## Cd5Sn3Ge2N10 in I-4
r2SCAN results
mass per unit volume: 6.87 g/cc
E_hull (compound itself excluded from the hull): 89 meV atom⁻¹
cohesive energy per atom: 3.50 eV per atom

## Be4TeSe3 in I-42m
r²SCAN+rVV10 results
mass per unit volume: 4.54 g/cc
E_hull (compound itself excluded from the hull): 27 meV atom⁻¹
cohesive energy per atom: 4.07 eV per atom

## Sr₃AsBr₃ in #221
r2SCAN results
mass per unit volume: 3.92 g/cc
E_hull (compound itself excluded from the hull): -16 meV atom⁻¹
cohesive energy per atom: 3.86 eV per atom

## Ca₂AlNbO₆ in #146
r2SCAN results
mass per unit volume: 4.07 g/cc
E_hull (compound itself excluded from the hull): 84 meV atom⁻¹
cohesive energy per atom: 6.33 eV per atom

## NaZn₃GaSe₅ in #19
r²SCAN+rVV10 results
mass per unit volume: 5.03 g/cc
E_hull (compound itself excluded from the hull): 36 meV atom⁻¹
cohesive energy per atom: 3.14 eV per atom

## Nb3O4N2 in I4/mcm
r2SCAN results
mass per unit volume: 5.53 g/cc
E_hull (compound itself excluded from the hull): 263 meV atom⁻¹
cohesive energy per atom: 6.47 eV per atom
DOS at the Fermi level: 0.23 per eV per atom

## Y₄N₂Te₃ in #58
r2SCAN results
mass per unit volume: 5.44 g/cc
E_hull (compound itself excluded from the hull): 80 meV atom⁻¹
cohesive energy per atom: 5.39 eV per atom

## AcCoSi in #198
r2SCAN results
mass per unit volume: 8.24 g/cc
E_hull (compound itself excluded from the hull): 32 meV atom⁻¹
cohesive energy per atom: 4.82 eV per atom
DOS at the Fermi level: 0.38 per eV per atom

## W₇Re₂B₄C₇ in #156
r2SCAN results
mass per unit volume: 14.81 g/cc
E_hull (compound itself excluded from the hull): 12 meV atom⁻¹
cohesive energy per atom: 7.70 eV per atom
DOS at the Fermi level: 0.16 per eV per atom

## Ba2Gd3Bi3TeO13 in C2/m
r2SCAN results
mass per unit volume: 5.75 g/cc
E_hull (compound itself excluded from the hull): 93 meV atom⁻¹
cohesive energy per atom: 5.22 eV per atom

## Au₂ScInO₄ in #166
r²SCAN+rVV10 results
mass per unit volume: 9.09 g/cc
cohesive energy per atom: 5.06 eV per atom

## TaN₂H in #160
r²SCAN+rVV10 results
mass per unit volume: 7.97 g/cc
E_hull (compound itself excluded from the hull): 120 meV atom⁻¹
cohesive energy per atom: 5.95 eV per atom

## Ta₂Co₂GaSb in #26
r²SCAN+rVV10 results
mass per unit volume: 12.23 g/cc
E_hull (compound itself excluded from the hull): 254 meV atom⁻¹
cohesive energy per atom: 5.51 eV per atom
DOS at the Fermi level: 0.38 per eV per atom

## K₂VSbSe₂S₃ in #62
r²SCAN+rVV10 results
mass per unit volume: 3.27 g/cc
E_hull (compound itself excluded from the hull): 35 meV atom⁻¹
cohesive energy per atom: 3.67 eV per atom

## Sr3CrO5 in P4/ncc
r²SCAN+U results
mass per unit volume: 4.75 g/cc
E_hull (compound itself excluded from the hull): 16 meV atom⁻¹

## Ba₃O₂(O₂) in #194
r2SCAN results
mass per unit volume: 4.89 g/cc
cohesive energy per atom: 4.89 eV per atom